DFT results

r2SCAN+rVV10 gives a Pb_Ag center in SnCuAg (F-43m, #216) (1 out of 8) a substitutional energy of 0.12 eV.

r2SCAN+D3(BJ)-ATM gives a Va_As^{×} center (site 3 of 4) in Al5InP2As4 (P1, #1) (24-atom supercell) a total spin moment m_s of the cell of 0.905 μB and a highest spin moment of any atom of 0.102 μB.

B1WC predicts that Li2TlAlSe4 (C2) has a computed E_g of 2.51 eV.

DFT-r2SCAN gives MgCu2SnTe4 (P-42m) (remark: doubtful: the average over energy may be far from the value at the Fermi level itself, and can even change the other way) a near-Fermi-level density of states (DOS, window half-width ≈ 0.4 eV) of 0.206 states/eV per atom.